| Compound | Symmetry | Case | Functional | Result |
|---|---|---|---|---|
| Zn3InAlSe6 | R3 | neutral Se vacancy (next to 1 Al, 1 In and 1 Zn), 33-atom cell | GW (G0W0 from r2SCAN) | calculated max. energy gap near E_F 2.513 eV; calculated gap between the highest occupied and lowest unoccupied levels 2.513 eV |
| In4SeS | C2/m | - | BLYP | volume 34 Å^3/atom |
| CsLi₂BiBr₆ | R3̄, #148 | (112̄0) surface plane, 3.5 Å film | r2SCAN+rVV10 | calculated smallest direct gap 1.468 eV |
| Sr₂TaNb₄O₉ | P4/mmm, #123 | C_O defect (next to 2 Ta), 1 in 18 | r2SCAN+D3(BJ) | D(E) averaged from about 0.4 eV below to about 0.4 eV above E_F 0.172 states/eV per atom |